Computed values

Formula  Case  Functional  Distance from the Ni atom to its nearest neighbour, Si (charge +1) [Å]  Displacement of the Ni atom from the lattice site (charge +1) [Å]
diamond cubic elemental silicon  Ni<sub>Si</sub>  HSE06  2.29  0.03